First-principles data

When VS [Cmcm, no. 63] is calculated with DFT-PBEsol, the density of states within about 0.4 eV of the Fermi level is 0.748 states/eV per atom. We ran rVV10 on NbMo2WS8 [P-6m2, no. 187] (remark: doubtful) and found that its density of states within about 0.4 eV of the Fermi level is 0.190 states/eV per atom. When Ta4WMo3N8 [C2/m, no. 12] (biaxial ε∥ = +0.75%, (010) plane) is calculated with DFT-r2SCAN, the density of states within about 0.4 eV of the Fermi level is 0.395 states/eV per atom, the energy relative to the unstrained cell is 2.527 meV/atom and the mean in-plane stress, positive in tension is 5.134 GPa. When ScB2N3 [P63/mmc] is calculated with rev-vdW-DF2, the density of states within about 0.4 eV of the Fermi level is 0.389 states/eV per atom.